Simulation summary

- the reaction CN* → C* + N* on Si/Ti-terminated Ti5Si3(0001): harmonic transition-state theory on optB88-vdW//rev-vdW-DF2 (remark: the same calculation in rev-vdW-DF2 missed its lab check on barriers; the program warned about an electronic state; a lower minimum than the products' lies just after the saddle) lg(k$_{rev}$/s⁻¹) at 300 °C, site-normalised, unit coverages -12.4
- N-transfer step from adsorbed NH$_{2}$N to the Mo(111) surface, NH$_{2}$N* → NH$_{2}$* + N*: harmonic transition-state theory on r2SCAN+rVV10//rev-vdW-DF2 (remark: the same calculation in rev-vdW-DF2 missed its lab check on barriers; a lower minimum than the products' lies just after the saddle) lg(k$_{rev}$/s⁻¹) at 300 °C, site-normalised, unit coverages -9.4
- surface reaction Al(CH$_{3}$)$_{3}$(ads) + RuOF$_{4}$(ads) → Al(CH$_{3}$)$_{3}$F(ads) + RuOF$_{3}$(ads) on Ru(0001): harmonic transition-state theory on r2SCAN+rVV10//rev-vdW-DF2 (remark: the same calculation in rev-vdW-DF2 missed its lab check on barriers; a bond is so stretched that an adsorbate may be little more than its pieces; a pose with a barely broken bond is lower; only an estimate, as no saddle converged) lg(k$_{rev}$/s⁻¹) at 300 °C, site-normalised, unit coverages -3.4
- transfer of SiH$_{3}$ from adsorbed cyclo[CH(SiH$_{3}$)CHCHCHCH] to the Si-terminated (112) face of tetragonal MoSi$_{2}$ to leave adsorbed Cp: harmonic transition-state theory on RPBE//rev-vdW-DF2 (remark: the surface itself rearranges; a much lower path may exist) lg(k$_{rev}$/s⁻¹) at 300 °C, site-normalised, unit coverages -0.3
- Ir(C2H4)Cl2* → IrCl2* + C2H4* on Ir(111): harmonic transition-state theory on r2SCAN+rVV10//rev-vdW-DF2 (remark: the same calculation in rev-vdW-DF2 missed its lab check on barriers; a bond is so stretched that an adsorbate may be little more than its pieces) lg(k$_{rev}$/s⁻¹) at 300 °C, site-normalised, unit coverages 6.4
- reaction of adsorbed CpTiCl3 with adsorbed Al(CH$_{3}$)$_{2}$ to give adsorbed CpTiCl2 and Al(CH$_{3}$)$_{2}$Cl on Al$_{3}$Ti(110) with Al termination: harmonic transition-state theory on optB88-vdW//rev-vdW-DF2 (remark: the same calculation in rev-vdW-DF2 missed its lab check on barriers; an adsorbate has partly split; further bonds break past the saddle) lg(k$_{rev}$/s⁻¹) at 300 °C, site-normalised, unit coverages 6.1
- reaction Sc(cyclo[CCHCHCHCH])* → Sc* + cyclo[CCHCHCHCH]* on Al/Sc-terminated Al3Sc(111) precovered with 10.3 N per nm², lateral cell area: 1.16 nm²: harmonic transition-state theory on optB88-vdW//rev-vdW-DF2 (remark: the same calculation in rev-vdW-DF2 missed its lab check on clean surfaces' barriers; the surface itself rearranges; the barrier may be far too high, as the path may not begin at the reactant's lowest pose; the saddle has no imaginary mode on a rigid slab; the layer rearranges into a higher form than its reference, and a lower one may exist; may include a further rebuilding of the surface) lg(k$_{rev}$/s⁻¹) at 300 °C, site-normalised, unit coverages 2.2
- H-transfer step from adsorbed CH$_{2}$CHC(O)CHCHCHC to the Ni(111) surface, CH$_{2}$CHC(O)CHCHCHC* → CH$_{2}$CHC(O)CHCCHC* + H*: harmonic transition-state theory on RPBE//rev-vdW-DF2 lg(k$_{rev}$/s⁻¹) at 300 °C, site-normalised, unit coverages 7.8
- elementary step NH$_{3}$(ads) + Cl(ads) → NH$_{2}$(ads) + HCl(ads) on the Al-terminated (100) surface of RuAl: harmonic transition-state theory on rev-vdW-DF2 (remark: this method missed its lab check on barriers) lg(k$_{rev}$/s⁻¹) at 300 °C, site-normalised, unit coverages 10.8
- the reaction RhCl(PF3)2* + Al* → Rh(PF3)2* + AlCl* on Rh(111): harmonic transition-state theory on RPBE//rev-vdW-DF2 (remark: a lower minimum than the products' lies just after the saddle) lg(k$_{rev}$/s⁻¹) at 300 °C, site-normalised, unit coverages 0.6
- reaction Rh(CH3C(O)CC(CH3)O)(acac)2* → Rh(acac)2* + CH3C(O)CC(CH3)O* on Al/Rh-terminated RhAl(110), acac: acetylacetonate: harmonic transition-state theory on RPBE//rev-vdW-DF2 (remark: the barrier may be too low, as DFT didn't follow the whole path; the barrier may be far too high, as the path may not begin at the reactant's lowest pose; the saddle is mainly another motion than the bond's breaking) lg(k$_{rev}$/s⁻¹) at 300 °C, site-normalised, unit coverages 8.9
- Ti(CH$_{2}$)Cl$_{3}$* → TiCl$_{3}$* + CH$_{2}$* on Al-terminated γ-TiAl(110): harmonic transition-state theory on RPBE//rev-vdW-DF2 (remark: may include the slab's own magnetism; the saddle has no imaginary mode on a rigid slab) lg(k$_{rev}$/s⁻¹) at 300 °C, site-normalised, unit coverages 8.2